BaSrWAlO6 (space group F-43m, #216) was studied in DFT (r2SCAN), where its volume equals 12.0 Å³/atom. Within N12, SrRhGe2Si (space group I4mm, #107) is found to have a density of states within about 0.2 eV of the Fermi level of 0.358 states/eV per atom. half-Heusler LiZnAs (space group F-43m) was studied in DFT (LDA), where its shear modulus (Hill average) equals 47.48 GPa, its Young's modulus (Hill average) equals 115.0 GPa, its elastic constant C11 equals 118.6 GPa, its elastic constant C12 equals 40.17 GPa and its elastic constant C44 equals 53.95 GPa. Within DFT (r2SCAN), Al3Te2Se (space group C2/m, #12) is found to have a lattice constant a of 7.018 Å, a lattice constant b of 4.029 Å, a lattice constant c of 4.045 Å, a density of 4.909 g/cm³, a mean distance to the nearest neighbour of 2.801 Å and a mean distance from Te to its 6 nearest neighbours of 2.897 Å. CsYIn2I4Br2 (space group P1) (+2% uniaxial strain along [001]) was studied in PET-OMat-S (machine-learned potential), where its volume equals 49.0 Å³/atom. Within MS2, HfZn3 (space group P6_3/mmc, #194) is found to have a calculated band gap of 0.00 eV. Within SevenNet-0 (machine-learned potential), PtNiGe (space group P4/nmm, #129) is found to have a volume of 13.9 Å³/atom. VTaRh6 (space group P4/mmm, #123) was studied in hybrid DFT (HSE06), where its volume equals 13.7 Å³/atom. Within DD-PBE0, MgBeSe2 (space group P-4m2, #115) is found to have a calculated band gap of 3.96 eV. Within PET-OMat-S+D3(BJ) (machine-learned potential), Li4CaBi2 (space group R-3m, #166) is found to have a volume of 21.7 Å³/atom. Cs4BaSr3Bi4 (space group I-42m) (-0.8% biaxial strain in the (001) plane) was studied in DFT-PBEsol, where its volume equals 49.0 Å³/atom. LaRu2Si2B (space group P4/mmm, #123) was studied in HISS, where its density of states within about 0.2 eV of the Fermi level equals 0.277 states/eV per atom.